First-principles data

Crystal; Space group; Case; Theory; Result
3R-LaCuO2; -; -; a learned potential, on slabs that it relaxed and DFT didn't; "mean surface energy of the equilibrium shape, from slabs that a learned potential relaxed and DFT didn't 0.80 J/m²; share of the equilibrium shape on its main form of face, from slabs that a learned potential relaxed and DFT didn't 83 %; flatness of the equilibrium shape, from slabs that a learned potential relaxed and DFT didn't 1; elongation of the equilibrium shape, from slabs that a learned potential relaxed and DFT didn't 1.45; sphericity of the equilibrium shape, from slabs that a learned potential relaxed and DFT didn't 0.84"
EuIr2B2; I4/mmm; face: (0 0 1); a learned potential, on slabs that it relaxed and DFT didn't; "mean surface energy of the equilibrium shape, from slabs that a learned potential relaxed and DFT didn't 1.82 J/m²; share of the equilibrium shape on its main form of face, from slabs that a learned potential relaxed and DFT didn't 30 %; flatness of the equilibrium shape, from slabs that a learned potential relaxed and DFT didn't 1.6; elongation of the equilibrium shape, from slabs that a learned potential relaxed and DFT didn't 1; sphericity of the equilibrium shape, from slabs that a learned potential relaxed and DFT didn't 0.93; share of the equilibrium shape on {001}, from slabs that a learned potential relaxed and DFT didn't 21 %"
CaZnOSe; P6_3mc; face: (1 1 6); a learned potential, on slabs that it relaxed and DFT didn't; "mean surface energy of the equilibrium shape, from slabs that a learned potential relaxed and DFT didn't 0.79 J/m²; share of the equilibrium shape on its main form of face, from slabs that a learned potential relaxed and DFT didn't 66 %; flatness of the equilibrium shape, from slabs that a learned potential relaxed and DFT didn't 1; elongation of the equilibrium shape, from slabs that a learned potential relaxed and DFT didn't 2; sphericity of the equilibrium shape, from slabs that a learned potential relaxed and DFT didn't 0.87; share of the equilibrium shape on {116}, from slabs that a learned potential relaxed and DFT didn't 34 %"
Li2Mg3F8; C2/m; -; a learned potential, on slabs that it relaxed and DFT didn't; "mean surface energy of the equilibrium shape, from slabs that a learned potential relaxed and DFT didn't 0.57 J/m²; share of the equilibrium shape on its main form of face, from slabs that a learned potential relaxed and DFT didn't 45 %; flatness of the equilibrium shape, from slabs that a learned potential relaxed and DFT didn't 1.97; elongation of the equilibrium shape, from slabs that a learned potential relaxed and DFT didn't 1.05; sphericity of the equilibrium shape, from slabs that a learned potential relaxed and DFT didn't 0.84"
K2MgCl4; I4/mmm; -; a learned potential, on slabs that it relaxed and DFT didn't; "mean surface energy of the equilibrium shape, from slabs that a learned potential relaxed and DFT didn't 0.23 J/m²; share of the equilibrium shape on its main form of face, from slabs that a learned potential relaxed and DFT didn't 42 %; flatness of the equilibrium shape, from slabs that a learned potential relaxed and DFT didn't 1.32; elongation of the equilibrium shape, from slabs that a learned potential relaxed and DFT didn't 1; sphericity of the equilibrium shape, from slabs that a learned potential relaxed and DFT didn't 0.85"
MgZr; P-3m1; face: (0 0 1); a learned potential, on slabs that it relaxed and DFT didn't; "mean surface energy of the equilibrium shape, from slabs that a learned potential relaxed and DFT didn't 1.13 J/m²; share of the equilibrium shape on its main form of face, from slabs that a learned potential relaxed and DFT didn't 34 %; flatness of the equilibrium shape, from slabs that a learned potential relaxed and DFT didn't 1.5; elongation of the equilibrium shape, from slabs that a learned potential relaxed and DFT didn't 1; sphericity of the equilibrium shape, from slabs that a learned potential relaxed and DFT didn't 0.91; share of the equilibrium shape on {001}, from slabs that a learned potential relaxed and DFT didn't 34 %"
Ti2Hg2C; P-3m1; face: (0 0 1); a learned potential, on slabs that it relaxed and DFT didn't; "mean surface energy of the equilibrium shape, from slabs that a learned potential relaxed and DFT didn't 1.52 J/m²; share of the equilibrium shape on its main form of face, from slabs that a learned potential relaxed and DFT didn't 36 %; flatness of the equilibrium shape, from slabs that a learned potential relaxed and DFT didn't 1.33; elongation of the equilibrium shape, from slabs that a learned potential relaxed and DFT didn't 1; sphericity of the equilibrium shape, from slabs that a learned potential relaxed and DFT didn't 0.88; share of the equilibrium shape on {001}, from slabs that a learned potential relaxed and DFT didn't 29 %"
EuRu2As2; I4/mmm; face: (0 0 1); a learned potential, on slabs that it relaxed and DFT didn't; "mean surface energy of the equilibrium shape, from slabs that a learned potential relaxed and DFT didn't 1.40 J/m²; share of the equilibrium shape on its main form of face, from slabs that a learned potential relaxed and DFT didn't 27 %; flatness of the equilibrium shape, from slabs that a learned potential relaxed and DFT didn't 1.76; elongation of the equilibrium shape, from slabs that a learned potential relaxed and DFT didn't 1; sphericity of the equilibrium shape, from slabs that a learned potential relaxed and DFT didn't 0.92; share of the equilibrium shape on {001}, from slabs that a learned potential relaxed and DFT didn't 21 %"
Y5I; P-3m1; face: (0 0 1); a learned potential, on slabs that it relaxed and DFT didn't; "mean surface energy of the equilibrium shape, from slabs that a learned potential relaxed and DFT didn't 0.71 J/m²; share of the equilibrium shape on its main form of face, from slabs that a learned potential relaxed and DFT didn't 45 %; flatness of the equilibrium shape, from slabs that a learned potential relaxed and DFT didn't 2.03; elongation of the equilibrium shape, from slabs that a learned potential relaxed and DFT didn't 1; sphericity of the equilibrium shape, from slabs that a learned potential relaxed and DFT didn't 0.85; share of the equilibrium shape on {001}, from slabs that a learned potential relaxed and DFT didn't 45 %"
LaRhSi; P2_13; -; a learned potential, on slabs that it relaxed and DFT didn't; "mean surface energy of the equilibrium shape, from slabs that a learned potential relaxed and DFT didn't 1.59 J/m²; share of the equilibrium shape on its main form of face, from slabs that a learned potential relaxed and DFT didn't 34 %; flatness of the equilibrium shape, from slabs that a learned potential relaxed and DFT didn't 1; elongation of the equilibrium shape, from slabs that a learned potential relaxed and DFT didn't 1; sphericity of the equilibrium shape, from slabs that a learned potential relaxed and DFT didn't 0.98"
A-type La2O3; -; face: (0 0 1); a learned potential, on slabs that it relaxed and DFT didn't; "mean surface energy of the equilibrium shape, from slabs that a learned potential relaxed and DFT didn't 0.99 J/m²; share of the equilibrium shape on its main form of face, from slabs that a learned potential relaxed and DFT didn't 73 %; flatness of the equilibrium shape, from slabs that a learned potential relaxed and DFT didn't 1.08; elongation of the equilibrium shape, from slabs that a learned potential relaxed and DFT didn't 1; sphericity of the equilibrium shape, from slabs that a learned potential relaxed and DFT didn't 0.87; share of the equilibrium shape on {001}, from slabs that a learned potential relaxed and DFT didn't 16 %"
BaAlO(BO3); C2/c; -; a learned potential, on slabs that it relaxed and DFT didn't; "mean surface energy of the equilibrium shape, from slabs that a learned potential relaxed and DFT didn't 0.59 J/m²; share of the equilibrium shape on its main form of face, from slabs that a learned potential relaxed and DFT didn't 43 %; flatness of the equilibrium shape, from slabs that a learned potential relaxed and DFT didn't 1.54; elongation of the equilibrium shape, from slabs that a learned potential relaxed and DFT didn't 2.61; sphericity of the equilibrium shape, from slabs that a learned potential relaxed and DFT didn't 0.75"
La3Ni4I; P-6m2; -; a learned potential, on slabs that it relaxed and DFT didn't; "mean surface energy of the equilibrium shape, from slabs that a learned potential relaxed and DFT didn't 0.86 J/m²; share of the equilibrium shape on its main form of face, from slabs that a learned potential relaxed and DFT didn't 44 %; flatness of the equilibrium shape, from slabs that a learned potential relaxed and DFT didn't 2.14; elongation of the equilibrium shape, from slabs that a learned potential relaxed and DFT didn't 1; sphericity of the equilibrium shape, from slabs that a learned potential relaxed and DFT didn't 0.86"
Eu2SF2; P-3m1; -; a learned potential, on slabs that it relaxed and DFT didn't; "mean surface energy of the equilibrium shape, from slabs that a learned potential relaxed and DFT didn't 0.49 J/m²; share of the equilibrium shape on its main form of face, from slabs that a learned potential relaxed and DFT didn't 82 %; flatness of the equilibrium shape, from slabs that a learned potential relaxed and DFT didn't 1.1; elongation of the equilibrium shape, from slabs that a learned potential relaxed and DFT didn't 1; sphericity of the equilibrium shape, from slabs that a learned potential relaxed and DFT didn't 0.84"
NbPS; Immm; -; a learned potential, on slabs that it relaxed and DFT didn't; "mean surface energy of the equilibrium shape, from slabs that a learned potential relaxed and DFT didn't 0.96 J/m²; share of the equilibrium shape on its main form of face, from slabs that a learned potential relaxed and DFT didn't 56 %; flatness of the equilibrium shape, from slabs that a learned potential relaxed and DFT didn't 1.56; elongation of the equilibrium shape, from slabs that a learned potential relaxed and DFT didn't 1.11; sphericity of the equilibrium shape, from slabs that a learned potential relaxed and DFT didn't 0.83"
rhombohedral Al4C3; -; -; a learned potential, on slabs that it relaxed and DFT didn't; "mean surface energy of the equilibrium shape, from slabs that a learned potential relaxed and DFT didn't 1.61 J/m²; share of the equilibrium shape on its main form of face, from slabs that a learned potential relaxed and DFT didn't 60 %; flatness of the equilibrium shape, from slabs that a learned potential relaxed and DFT didn't 1.26; elongation of the equilibrium shape, from slabs that a learned potential relaxed and DFT didn't 1; sphericity of the equilibrium shape, from slabs that a learned potential relaxed and DFT didn't 0.84"